Formula	System	Theory	Remark	Harmonic frequency [cm-1]	Harmonic wavenumber with deuterium substituted for hydrogen [cm-1]
amorphous SiO₂ surface carrying 4.1 × 10¹⁴ OH/cm²	band of the C-C stretch of CH2 bonded to C and Si (mixed with the C-C stretch of CH3 bonded to C; rock of CH3 bonded to C; one mode per cell) at the reacting site after the step O-H* + Si(nPr)(OMe)3 → O-Si(nPr)(OMe)2* + MeOH, 1.5 nm² supercell	r2SCAN+rVV10	such values missed their lab check in r2SCAN+rVV10; one small patch, and a learned potential made the glass; the product may have lower forms	911	721